First-principles data

We ran HSE06 ΔSCF on r2SCAN+rVV10 geometries on a C atom (bonded to 3 F and C) of intact adsorbed CF3COOH on dried a-SiO2 with strained, exposed Si atoms and 1.4 free OH groups per nm² (adsorbed at a surface density of 0.69 × 10¹⁴ per cm²) (remark: its lab check passed, but had no case like this; one small patch, and a learned potential made the glass; the surface is metastable, as it has a lower form; at best metastable, as a reacted form is lower; less sure, as electrons probably drifted into a level that the hole pulls down) and found that its core-level C 1s binding energy (from the vacuum level of the adsorbate-free surface, calibrated to one measured line) is 300.15 eV.

We ran r2SCAN + spin-orbit coupling on GeP3 (R-3m) (r2SCAN structure) and found that its mean Fermi velocity is 8.53 ×10⁵ m/s.

When the nucleophilic cleavage by F⁻ of the Si–N bond in the Si(NH2)2F-NHSiH3 cluster model of Si3N4 in aqueous media (4 additional explicit waters, etchant concentration 1 mol/L, associative mechanism, alternative to the lowest-energy path located) is calculated with ωB97M-V/C-PCM//B3LYP-D4 (remark: this method missed its lab check; ωB97M-V's Si-N barriers are far below those from measured etch rates), the Gibbs energy barrier at 25 °C (largest rise from the reactants or any minimum reached first) is 72.6 kJ/mol.

When polar orthorhombic (Pca21) Hf0.5Zr0.5O2 with Mg on 3.12% of the cation sites and compensating vacancies on 1.56% of the O sites (clamped to the polar phase's (111) plane at +1% biaxial strain, in its own lowest orientation, one quasi-random Zr16Hf15MgO63 cell) is calculated with r2SCAN+rVV10, the effective coordination number of O is 3.4 and the mean bond length of O is 2.140 Å.

We ran PBE0-D3(BJ)//ωB97X-D3(BJ) on the gas-phase dissociative ionization e⁻ + SnCl2(py) → SnCl(py)⁺ + Cl + 2 e⁻ (py: pyridine) (remark: not checked against measurements) and found that its thermochemical threshold energy at 0 K is 9.80 eV.

We ran r2SCAN with half a core hole on an O atom (of a hydroxyl; neighbours In at 2.22 Å (which has 6 O), In at 2.28 Å (5 O), In at 2.30 Å (5 O); H at 1.007 Å; 1.01 Å from the defect) at interstitial H (charge +1; as a hydroxyl; nearest metals In at 2.7 Å, Ga at 2.7 Å, In at 2.7 Å, In at 2.8 Å and In at 2.9 Å) in a-In–Ga–Zn–O with cation ratio In:Ga:Zn = 4:1:1 (1 eV broadening, energies calibrated against the measured ZnO peak) (remark: not checked against measurements; a learned potential made the glass) and found that its peak cross-section of the O K-edge absorption (1st of 2 peaks) is 0.89 Mb and its peak cross-section of the O K-edge absorption (2nd of 2 peaks) is 1.42 Mb.

When the γ-line for a rigid shift of 1/3[-12-10] on the (10-10) plane of Hf (P63/mmc) (in-plane biaxial strain of +2% (positive = tensile)) is calculated with PBEsol on r2SCAN geometries (remark: not checked against measurements), the unstable stacking fault energy (relaxed only along the normal) is 452 mJ/m².

We ran transition-state theory on CCSD(T)//PBE0-D3(BJ) on the gas-phase reaction TiCl3(OiPr) → TiHCl3 + Me2CO (remark: not checked against measurements; the saddle lies below the separated products; a structure keeps a stray imaginary mode) and found that its log10 of the high-pressure rate constant in s⁻¹ (200 °C) is -10.2, its log10 of the high-pressure rate constant in s⁻¹ (300 °C) is -6.0 and its log10 of the high-pressure rate constant in s⁻¹ (400 °C) is -3.1.

When the reaction CH* → C* + H* on Al-terminated θ-CuAl2(001) is calculated with rev-vdW-DF2, the C-H distance in the transition state (breaking bond) is 1.74 Å, the magnitude of the transition state's imaginary frequency (rigid slab) is 1182 cm-1, the net Bader charge on the adsorbate in the transition state is -2.62 e and the zero-point correction to the forward barrier is -0.18 eV.

We ran RPBE//r2SCAN+rVV10 on the etch step *PtF2 + *F → PtF3(g) (the Pt is an adatom, and takes F from the terrace) on Pt(111) with 3.7 F/nm² on the terrace (simulation cell with a 1.07 nm² cross-section parallel to the surface) (remark: not checked against measurements; its electronic state is in doubt; the open-shell product is less sure) and found that its reaction energy (to the separated products) is 1.33 eV and its desorption energy of the gaseous product is 1.75 eV.

When an ordered monolayer of the carboxylic acid C5H10O2 (R-COOH → RCOO* + ½ H2, R = butyl) on clean ruthenium (0001) surface (4.54 × 10¹⁴ molecules/cm², 2 per cell) is calculated with r2SCAN+rVV10 on rev-vdW-DF2 geometries (remark: this kind of calculation missed its lab check; such changes were mostly too negative), the change in work function on coating is -1.58 eV.

We ran r2SCAN+rVV10 on rev-vdW-DF2 geometries on Ni adatom on free-standing O-doped 1H-TaS2 monolayer (one upper-face S replaced by O) (remark: this method missed its lab check; noisy, as this method makes the sheet falsely magnetic) and found that its binding energy (at its deepest site, against the free atom, positive if bound) is 4.27 eV, its energy relative to the free atom (at the transition state for passing through) is -1.62 eV, its energy relative to an adatom on the pristine sheet (at its deepest site) is -0.28 eV and its energy relative to an adatom on the pristine sheet (at the transition state for passing through) is 2.38 eV.

We ran a collision-limit estimate on CCSD(T)//PBE0-D3(BJ) on the gas-phase reaction SnMe → Sn + Me (remark: not checked against measurements; spin-orbit coupling is treated only roughly) and found that its log10 of an upper bound on the high-pressure rate constant in s⁻¹ (200 °C) is -7.2, its log10 of an upper bound on the high-pressure rate constant in s⁻¹ (300 °C) is -3.3 and its log10 of an upper bound on the high-pressure rate constant in s⁻¹ (400 °C) is -0.6.

When an oxygen interstitial in fluorite-type CoSi2 (Fm-3m) (at the global minimum of its migration energy profile) is calculated with PBEsol (remark: not checked against measurements), the relaxation volume is 10.1 Å³.

When single Cr atom on freestanding pristine hexagonal bilayer SiO2 is calculated with r2SCAN+rVV10 (remark: not checked against measurements), the barrier to pass through the sheet from where it lands is 0.63 eV.

We ran HSE06 on r2SCAN geometries on an O atom (neighbours In at 2.01 Å (which has 5 O), In at 2.04 Å (3 O), In at 2.11 Å (6 O); 2.74 Å from the defect) at an O vacancy holding one H (charge 0; as H on metal; the missing O was bonded to 4 In; nearest metals In at 2.1 Å, In at 2.1 Å, In at 2.6 Å, In at 2.6 Å and In at 2.9 Å) in a-In–Ga–Zn–O with cation ratio In:Ga:Zn = 3:1:1 (remark: not checked against measurements; a learned potential made the glass; it may ionize in a larger cell; this form is never the stable one in HSE06) and found that its isotropic ¹⁷O hyperfine coupling is -26.1 MHz, its principal ¹⁷O hyperfine value (smallest in size) is -12.7 MHz, its principal ¹⁷O hyperfine value (middle in size) is -13.2 MHz and its principal ¹⁷O hyperfine value (largest in size) is -52.5 MHz.

When a recoiling O atom in MgO (Fm-3m) (bonded to 6 Mg, 184-atom cell at 0 K, kicked about 3° off [111], 53° from pointing at a bonded neighbour, on a line that passes 0.2 Å from the Mg atom 3.6 Å ahead, one trajectory after a recoil of 67.5 eV) is calculated with r2SCAN molecular dynamics, the kinetic energy of the struck atom (at 2.76 fs) is 63.77 eV, the kinetic energy of the struck atom (at 3.96 fs) is 60.53 eV, the kinetic energy of the struck atom (at 5.61 fs) is 55.62 eV, the kinetic energy of the struck atom (at 8.2 fs) is 47.84 eV, the kinetic energy of the struck atom (at 12.21 fs) is 4.79 eV and the kinetic energy of the struck atom (at 18.66 fs) is 7.10 eV.

We ran HSE06 on r2SCAN geometries on an In atom (bonded to 5 O and 1 H; to 6 O without the defect; 2.31 Å from the defect) at an O vacancy holding one H (charge +1; as H on metal; the missing O was bonded to 3 In and 1 Zn; nearest metals In at 2.0 Å, Zn at 2.5 Å, In at 2.6 Å, In at 2.8 Å and In at 3.0 Å) in amorphous oxide of In and Zn in the atomic ratio 5:1 (remark: such values missed their lab check, which had only other elements; a learned potential made the glass; the sign means little, as η is near 1) and found that its quadrupole coupling C_Q of ¹¹⁵In is 164 MHz.

We ran ωB97M-V//ωB97X-D3(BJ) on gaseous ReCl2 (name: rhenium dichloride) and found that its Re 5d share of the orbital emptied by vertical ionization is 52 %, its Cl 3p share of the orbital emptied by vertical ionization is 47 % and its root-mean-square radius of the orbital emptied by vertical ionization is 1.9 Å.

We ran binary-encounter-Bethe (BEB) theory on Hartree-Fock orbitals with an ωB97M-V threshold on gaseous O2CH (name: the neutral radical of the formato ligand) (remark: not checked against measurements; its ionization threshold is unsure) and found that its electron energy at the peak of the ionization cross section is 101 eV.

When an In atom (with a share of the trapped electrons; neighbours O at 2.11, 2.11 and 2.23 Å; nearest metal In at 2.80 Å; 2.76 Å from the defect) at interstitial H (charge -1; as a hydroxyl; nearest metals In at 2.6 Å, In at 2.7 Å, In at 2.8 Å, In at 2.8 Å and Zn at 3.1 Å) in a-In–Ga–Zn–O with cation ratio In:Ga:Zn = 4:2:3 is calculated with r2SCAN (remark: a learned potential made the glass; it may ionize in a larger cell; metals trap two of the electrons, and in HSE06 such forms are almost never as stable as charge +1; includes a lasting rearrangement of the glass), the gain of s electrons in the atom's sphere (relative to the same atom without the defect) is 0.20.

We ran r2SCAN on an ordered alloy formed by replacing 1 out of every 8 Si atoms with B in Si (Fd-3m) (Si7B (P-43m), uncharged cell, pure shear stress on (111) along [11-2], other stresses zero) and found that its strain energy (at 38.5% shear strain) is 300.5 meV/atom.

When the reaction NH* + O* → OH* + N* on Ru/Si-terminated CsCl-type RuSi(110) is calculated with optB88-vdW//rev-vdW-DF2 (remark: not checked against measurements), the reaction energy (each species adsorbed separately) is 0.55 eV.

When an isolated pair of neutral Al and Zr atoms (lowest electronic state found, spin-unrestricted) is calculated with scalar-relativistic CCSD(T) (remark: unlike r2SCAN's), the net number of unpaired spins (1.1 Å apart) is 1.